When the reaction Mo(NMe2)4 → C8H23MoN4* + H* (by C-H scission; Mo(NMe2)4 = tetrakis(dimethylamido)molybdenum) on clean Ru(0001) (1.01 nm² cell) is calculated with r2SCAN+rVV10 (remark: crowded by its periodic images), the d$_{TS}$(C–H) of the bond cleaved in the reaction is 1.51 angstrom, the lower bound on the saddle-point imaginary frequency is 953 cm-1 and the ZPE correction to the transition-state energy, relative to the separated reactants is -0.10 eV. We ran r2SCAN+rVV10 on the reaction C6H6 → C6H5* + H* (by C-H scission) on clean Mo(110) (1.12 nm² cell) and found that its d$_{TS}$(C–H) of the bond cleaved in the reaction is 1.67 angstrom, its lower bound on the saddle-point imaginary frequency is 1106 cm-1 and its ZPE correction to the transition-state energy, relative to the separated reactants is -0.28 eV.